Within LAK on r2SCAN+rVV10 geometries, 2H-MoS2:Br (P63/mmc, [Br] = 3.7×10²⁰ cm⁻³, 1% of S sites) (bulk layered crystal, periodic neutral dopants, undoped r2SCAN+rVV10 lattice, site symmetry m, no SOC) (remark: not checked against measurements; another form is close in energy, and other methods may prefer it) is found to have a percentage contribution of bromine to the conduction band minimum (CBM) of 1.6 % and a CBM exchange splitting ΔEex (minority − majority) of -0.004 eV.